Computed values

Mo3B2 [P4/mbm] was studied in PBEsol, where its heat of formation equals -0.4 eV per atom.

Within EAM (force field), monoclinic AuAg2 [C2/m, #12] is found to have a volume of 17 Å³ per atom.